Simulation summary

r2SCAN+rVV10 gives HCl on clean Si(111)-(2×2) with adatoms and rest atoms (coverage 0.65 per nm², reacted: split into Cl (on Si) and H (on Si), 1 Cl-H bond opened) (remark: this method missed its lab check; other products may be lower) a reactive adsorption energy from the gas (negative if exothermic) of -2.67 eV.

HSE06-D3//r2SCAN+rVV10 predicts that AlMe2Cl adsorbed on α-cristobalite SiO2(101) with 4.9 OCH3 per nm² (coverage 0.61 per nm², reacted: split into AlCH3Cl (on O) and C2H6 (with CH3 from the surface, unbound), 1 Al-C bond opened) (remark: not checked against measurements; counts from the monomer, though the vapour can be largely dimers; other products may be lower) has a reactive adsorption energy from the gas (negative if exothermic) of -3.24 eV.